DFT results

* CdSiP2 in I-42d, Na substituting for Cd, 1 in 8: DD-PBE0 calculated gap between filled and empty levels 0.000 eV, net spin moment of the cell 0.977 μB, largest spin moment on one atom 0.088 μB
* orthorhombic Ti7As2S2 in Imm2, orthorhombic, v_S (q = 0), relative to the pure elements, supercell of 33 atoms: r2SCAN meta-GGA formation energy 4.7 eV
* Ti2Ge in I4/mcm, Al substituting for Ge, 1 in 8: HSE06 hybrid DFT substitution energy 1.1 eV
* kesterite-type Cu2ZnGeS4, Ga_Cu (site 1 of 2), on 1 of 8 sublattice sites: r2SCAN meta-GGA (remark: doubtful: two programs disagree under PBEsol) extinction coefficient at 589 nm 0.658